DFT results

formula & symmetry & system & functional & remark & result \\
\hline
Co3Ag & Pmmm & - & PW91 & - & near-Fermi-level density of states (DOS, window half-width ≈ 0.2 eV) 1.087 states/eV per atom; ⟨v$_{F}$⟩ 2.787 10⁵ m/s; spin polarisation of the electronic states near the Fermi level -71.87 %; largest on-site spin moment 1.702 Bohr magnetons \\
Cu$_{2}$CaSrO$_{4}$ & P4/mmm & - & AM05 & - & near-Fermi-level density of states (DOS, window half-width ≈ 0.2 eV) 0.185 states/eV per atom \\
In$_{5}$N$_{2}$Sb$_{3}$ & I$\bar{4}$m2 & ε$_{biax}$ = +1.6% in the (001) plane, all other strains zero & DFT (PBE) & - & near-Fermi-level density of states (DOS, window half-width ≈ 0.2 eV) 0.378 states/eV per atom; E$_{strain}$ 4.451 meV atom⁻¹; avg. in-plane stress (+ = tension) 1.672 GPa \\
InB3N4 & P-6m2 & - & rev-vdW-DF2 & - & near-Fermi-level density of states (DOS, window half-width ≈ 0.2 eV) 0.080 states/eV per atom \\
VHfS$_{4}$ & P$\bar{6}$m2 & - & PBE+D3(BJ) & - & near-Fermi-level density of states (DOS, window half-width ≈ 0.2 eV) 0.307 states/eV per atom; spin polarisation of the electronic states near the Fermi level -52.53 %; largest on-site spin moment 0.817 Bohr magnetons \\
MgCuPCl & I-4m2 & - & r2SCAN+rVV10 & - & near-Fermi-level density of states (DOS, window half-width ≈ 0.2 eV) 0.407 states/eV per atom \\
NiSbTe$_{4}$ & P2/m & biaxial ε$_{∥}$ = +1.6%, (010) plane & SCAN & - & near-Fermi-level density of states (DOS, window half-width ≈ 0.2 eV) 0.564 states/eV per atom \\
Ag$_{2}$RhRu & P4/mmm & - & PW91 & - & near-Fermi-level density of states (DOS, window half-width ≈ 0.2 eV) 1.649 states/eV per atom; ⟨v$_{F}$⟩ 2.542 10⁵ m/s \\
AlLaPAs & P3m1 & constrained to the InAlPAs lattice & DFT (PBE) & doubtful & near-Fermi-level density of states (DOS, window half-width ≈ 0.2 eV) 0.122 states/eV per atom \\
rock-salt lanthanum monosulfide & - & - & MS2 & - & near-Fermi-level density of states (DOS, window half-width ≈ 0.2 eV) 0.532 states/eV per atom; ⟨v$_{F}$⟩ 7.506 10⁵ m/s \\
In$_{4}$NAs$_{3}$ & R3m & - & DFT (PBE) & - & near-Fermi-level density of states (DOS, window half-width ≈ 0.2 eV) 0.097 states/eV per atom \\
BaSrNb2O6 & Fm-3m & - & DFT (PBEsol) & - & near-Fermi-level density of states (DOS, window half-width ≈ 0.2 eV) 0.247 states/eV per atom \\
TiZr$_{6}$Te$_{2}$ & P$\bar{6}$2m & constrained to the Zr$_{6}$NiTe$_{2}$ lattice & DFT (PBE) & - & near-Fermi-level density of states (DOS, window half-width ≈ 0.2 eV) 0.814 states/eV per atom \\
WO$_{2}$F & P4/mmm & - & r2SCAN meta-GGA & - & near-Fermi-level density of states (DOS, window half-width ≈ 0.2 eV) 0.315 states/eV per atom; ⟨v$_{F}$⟩ 6.406 10⁵ m/s \\
MoPt2-type Ni$_{2}$V & - & +2% strain applied along the [100] axis & DFT-LDA & - & near-Fermi-level density of states (DOS, window half-width ≈ 0.2 eV) 0.855 states/eV per atom; ⟨v$_{F}$⟩ 3.429 10⁵ m/s \\
RuMgSb$_{2}$ & R3m & - & PW91 & - & near-Fermi-level density of states (DOS, window half-width ≈ 0.2 eV) 0.753 states/eV per atom; ⟨v$_{F}$⟩ 3.973 10⁵ m/s \\